[derived from HSE06+D3, and from the study of self-trapping (r2SCAN, with the carrier's self-interaction removed), with any spin-orbit correction] Dy3Al5O12 garnet (remark: 4f levels left out): calculated energy gap, corrected for any spin-orbit coupling, minus the depth of the self-trapped hole (STH) state measured from the VBM = 4.21 eV